Computed values

## trigonal Ba1 Cu2 S4 Sn1 (space group #152), substitutional N on the S site (NS), 6c position, (x, y, z) = (0.11, 0.77, 0.5), growth chemical potentials minimizing the defect's E_form
r²SCAN with HSE06 band edges results
E_f(q = +1, EF = E_VBM): 3.94 eV
E_f(q = 0, EF = E_VBM): 3.00 eV
E_f(q = -1, EF = E_VBM): 3.79 eV

## SrZnAs0.5Sb0.5F (space group P4/nmm), random alloy
HSE06 hybrid DFT results
calculated energy band gap: 1.00 eV

## monoclinic S2 Sb1 (space group #12), (310)-oriented surface, terminated by S over Sb, from the bulk band edges
HSE06 hybrid DFT results
ionization potential: 5.63 eV

## Ba5Si2N6 (space group P212121), Tb on Ba's site, site 4a at 0.17 0.74 0.23
r²SCAN with HSE06 band edges results
remark: further charges may be stable
unpaired electron count excluding 4f shells at charge +1: 0.00
unpaired electron count excluding 4f shells at charge 0: 1

## monoclinic As1 Cd2 Na3 O6 (space group #12), substitutional vanadium on the Cd site, growth conditions most conducive to defect formation
r²SCAN with HSE06 band edges results
E_f(q = +3, EF = E_VBM): -2.73 eV
E_f(q = +2, EF = E_VBM): -2.26 eV
E_f(q = +1, EF = E_VBM): -0.94 eV
E_f(q = 0, EF = E_VBM): 1.56 eV
E_f(q = -1, EF = E_VBM): 4.73 eV

## Te1 Zn1, N-H pair (N_Te–H_i)
HSE06 hybrid DFT results
μ_spin(q = 0): 0 Bohr magnetons

## BaAu5 (space group P6/mmm), (11-21) surface, ending in half a plane of Au over BaAu4
r2SCAN meta-GGA results
WF: 3.75 eV

## zircon (ZrSiO4), La-H pair (La_Zr–H_i)
HSE06 hybrid DFT results
ε(+2/0) − Ev: 0.14 eV
Ec − ε(+2/0): 6.32 eV
ε(0/-2) − Ev: 4.98 eV
Ec − ε(0/-2): 1.47 eV

## rhombohedral Ba1 Cu1 Ga1 Sr1 (space group #160)
r²SCAN+rVV10 results
V/N: 34.8 Å³ per atom

## MgCoBO4 (space group Pnma), O vacancy, site 4c at 0.05 0.25 0.74
r²SCAN with HSE06 band edges results
remark: further charges may be stable
free-to-bound emission linewidth at 300 K (hole capture in charge state 0): 0.54 eV

## wurtzite ZnO (space group P63mc), Si on Zn's site next to a vacancy of O
r2SCAN meta-GGA results
remark: Si_Zn–v_O(+4) may not be converged
lowest energy found relative to the nearest-neighbour configuration for defects 3.23 Å apart in charge state +4: 0.04 eV
lowest energy found relative to the nearest-neighbour configuration for defects 3.79 Å apart in charge state +4: -0.25 eV
lowest energy found relative to the nearest-neighbour configuration for defects 4.57 Å apart in charge state +4: -0.33 eV

## CaAl2.5Ga1.5O7 (space group #15), disordered solid solution
r2SCAN meta-GGA results
average nearest-neighbor distance d(Al–O): 1.77 Å
average nearest-neighbor distance d(Ga–O): 1.84 Å